First-principles data

r2SCAN+rVV10 gives fluorinated α-Al2O3(0001) (5.1 nm⁻² terminal F, 5.1 nm⁻² bridging F) with adsorbed CF2 (0.73 intact molecules per nm²) (remark: not checked against measurements) an adsorption energy (negative if bound) of -1.11 eV.
rev-vdW-DF2 predicts that HI adsorbed on the mixed aluminum/scandium-terminated (111) face of Al3Sc already covered with 6.0 iodine atoms per square nanometer (surface cell area 1.16 nm²) (remark: this method missed its lab check on clean surfaces) has an adsorption energy (negative if bound) of -0.25 eV.